Calculations on a surface O atom (bonded to 2 Hf, and to Si of the adsorbate; 0.3 Å above the adsorbate-free surface's top heavy atom) beside reacted SiCl4 (split into Cl3Si (on Hf and O) and Cl (on Hf)) on clean monoclinic HfO₂(001) slab (at a coverage of 0.95/nm²) with r2SCAN on r2SCAN+rVV10 geometries (remark: the surface is metastable, as it has a lower form; includes a rearrangement of the slab; other products may be lower) yield a Bader charge of O (ground state) of -1.51 e and a Bader charge of O (with the core hole, counting its charge) of -0.89 e.
With r2SCAN, we obtain for (0001) cleavage through a layer of substitutional Ta on Ru sites in ruthenium metal (P6₃/mmc, no. 194) (Ta at the cleaved surface after relaxation, Ta areal density 5.26 nm⁻², i.e. 1 per 3 in-plane primitive cells, uncharged cell, interlayer spacing 2.13 Å at the cut) a Bader charge of Ta of 1.16 e, a shortest Ta-Ru distance of 2.71 Å and a height of Ta above the outermost host atom of 0.16 Å.
With r2SCAN+rVV10, we obtain for Al_3 cluster on TiN(111) with F at 100% of the next-layer N sites (minimum-energy configuration found, non-reacted with the surface) (remark: this method missed its lab check; the intact adatom is only metastable; rests on an intact structure that is metastable against reacting with the surface; an idealized termination) a binding energy per atom against isolated adatoms (positive if bound) of 0.49 eV and an energy to detach one atom as an isolated adatom of 1.29 eV.
With PBE0-D3(BJ)//ωB97X-D3(BJ), we obtain for the Ti(CH₃)Cl₃·HN(CH₃)₂ adduct preceding gas-phase protolysis to Ti(N(CH₃)₂)(CH₃)Cl₂ and HCl (singlet state) (remark: not checked against measurements) an enthalpy at 298 K relative to the separated reactants of -70.5 kJ/mol.
Calculations on gaseous CoCp(NCMe) (name: (acetonitrile)(cyclopentadienyl)cobalt) with PBE0-D3(BJ)//ωB97X-D3(BJ) (remark: the singlet is spin-contaminated, so the true gap may differ much; a ground state's spin is unsure) yield an electronic energy of the singlet relative to the triplet of 0.41 eV.
With RPBE on r2SCAN geometries, we obtain for Os dissolved in nickel monosilicide (Pnma, no. 62) (chemical potentials bounded by the elemental phases or spontaneous vacancy formation, competing compounds not considered) (remark: not checked against measurements) an equilibrium activation energy of diffusion as an interstitial, from its most stable site (Ni-rich) of 3.63 eV and an equilibrium activation energy of diffusion as an interstitial, from its most stable site (Si-rich) of 4.56 eV.
With r2SCAN+rVV10, we obtain for tetragonal (P42/nmc) ZrO2 with Sc on 3.12% of the cation sites and V on 3.12% of the cation sites (stress-free, one quasi-random Zr30ScVO64 cell) (remark: this method missed its lab check) an energy relative to the polar Pca21 phase of 1.5 meV per formula unit.
Calculations on an O atom (bonded to 2 Ga and 1 Zn at 1.82 to 1.97 Å) (the lower in coupling of 2 such) in amorphous Ga-Zn oxide (Ga:Zn = 5:1) (defect-free, quenched sample 4) with HSE06 on r2SCAN geometries (remark: such values missed their lab check; a learned potential made the glass) yield a quadrupole coupling C_Q of ¹⁷O of 5.33 MHz.